First-principles data

Calculations on the etch step (*Ge)GeCl3 + HCl(g) → *GeH + GeCl4(g) (HCl breaking the last Ge-Ge back bond; once the site has reacted with 2 HCl) on Ge(111), with one Cl on each top Ge atom (1.25 nm² cell) with r2SCAN+rVV10 (remark: includes the strain of a crowded layer; its electronic state is in doubt; other bonds change too) yield an interatomic Ge-Cl distance in the activated complex (bond made by the reaction) of 2.67 Å, an interatomic Ge-H distance in the activated complex (bond made by the reaction) of 1.57 Å, an interatomic Cl-H distance in the activated complex (bond cleaved by the reaction) of 2.21 Å, a Ge-Ge distance at the transition state, a bond that the reaction breaks of 2.50 Å and a lower bound on the magnitude of the transition-state imaginary frequency of 243 cm^-1.
Calculations on the etch step (*O)3GeF + HCl(g) → (*O)2GeClF + *OH (HCl breaking the Ge-O back bond; Ge in place of the reacting Si atom) on α-cristobalite SiO2(101) with 4.9 single silanols per nm² (1.63 nm² cell) with r2SCAN+rVV10 yield a Ge-Cl distance at the transition state (a bond that the reaction forms) of 2.65 Å, a O-H distance at the transition state (a bond that the reaction forms) of 1.08 Å, a chlorine–hydrogen separation in the transition state for the bond that breaks of 1.69 Å and a germanium–oxygen separation in the transition state for the bond that breaks of 1.86 Å.
With r2SCAN+rVV10, we obtain for the reaction Ge-H* + HfCl4 → Ge-Cl* + HfHCl3 on H-terminated Si₀.₅Ge₀.₅(100)-(2×1) (one H per dimer atom) (1.22 nm² of surface per supercell) (remark: one random arrangement of the alloy) a Ge–Cl separation at the saddle point for the bond that forms of 2.45 Å, a Hf–H separation at the saddle point for the bond that forms of 1.88 Å, a Ge–H separation at the saddle point for the bond that breaks of 2.05 Å and a lower limit of the transition-state imaginary frequency of 59 cm^-1.
Calculations on the etch step (*Si)GeH3 + HCl(g) → *SiH + GeH3Cl(g) (HCl breaking the last Ge-Si back bond) on Si(111):H with one H per top Si (periodic surface cell, 1.15 nm² in area) with r2SCAN+rVV10 yield an interatomic Ge-Cl distance in the activated complex (bond made by the reaction) of 2.84 Å, an interatomic Si-H distance in the activated complex (bond made by the reaction) of 1.70 Å, an interatomic Cl-H distance in the activated complex (bond cleaved by the reaction) of 1.98 Å, an interatomic Ge-Si distance in the activated complex (bond cleaved by the reaction) of 2.76 Å and a lower bound on the magnitude of the transition-state imaginary frequency of 416 cm^-1.